Calculated properties

tetragonal AgIn [P4mm], started as Cmm2 by PBEsol+D3(BJ) (remark: doubtful: it includes the strain energy of another functional's geometry) → structural energy difference relative to the P4mm form -1.24 meV per atom